{"formula": "Sc2MgSi2", "sg": "#127", "case": "(221) slab", "xc": "r²SCAN", "specific surface energy [J m-2]": 1.53}
{"formula": "WCo3", "sg": "#187", "case": "(11-21) slab", "xc": "r²SCAN", "specific surface energy [J m-2]": 2.19}
{"formula": "Ba2HfTiO6", "sg": "#99", "case": "(101) slab", "xc": "r²SCAN", "specific surface energy [J m-2]": 1.34}
{"formula": "CsSmMnSe3", "sg": "#63", "case": "(130) slab", "xc": "r2SCAN+rVV10", "specific surface energy [J m-2]": 0.46}
{"formula": "Pr6OsO12", "sg": "#148", "case": "(21-31) slab", "xc": "r²SCAN", "specific surface energy [J m-2]": 0.83}
{"formula": "KBaCu2Te4", "sg": "#107", "case": "(116) slab", "xc": "r2SCAN+rVV10", "specific surface energy [J m-2]": 0.45}
{"formula": "full-Heusler Co2FeGa", "case": "(331) slab", "xc": "r²SCAN", "specific surface energy [J m-2]": 2.45}
{"formula": "Ga3AlBi4", "sg": "#215", "case": "(100) slab", "xc": "r²SCAN", "specific surface energy [J m-2]": 0.51}
{"formula": "BaSn2", "sg": "#164", "case": "(10-11) slab", "xc": "r²SCAN", "specific surface energy [J m-2]": 0.55}
{"formula": "As2S5 (diarsenic pentasulfide)", "sg": "#43", "case": "(310) slab", "xc": "r2SCAN+rVV10", "specific surface energy [J m-2]": 0.20}
{"formula": "Ti3GeC2 MAX phase", "case": "(0001) slab", "xc": "r²SCAN", "specific surface energy [J m-2]": 2.44}
{"formula": "CaNi2Ge2", "sg": "#139", "case": "(103) slab, nonmagnetic calculation", "xc": "r²SCAN", "specific surface energy [J m-2]": 1.05}
{"formula": "GaS (gallium monosulfide)", "sg": "#160", "case": "(0001) slab", "xc": "r2SCAN+rVV10", "specific surface energy [J m-2]": 0.13}
{"formula": "K5Na3Nb5W3O24", "sg": "#1", "case": "(100) slab", "xc": "r²SCAN", "specific surface energy [J m-2]": 1.03}
{"formula": "Bi2TiO5", "sg": "Cmc21", "case": "(110) surface", "xc": "r²SCAN", "specific surface energy [J m-2]": 0.77}
{"formula": "WRu3", "sg": "#194", "case": "(10-10) slab", "xc": "r2SCAN+rVV10", "specific surface energy [J m-2]": 3.14}